Simulation summary

Calculations on monoclinic MgGaO(PO<sub>4</sub>) [C2/m, No. 12] with r²SCAN yield a total magnetic moment per atom of 0.0 μB/atom.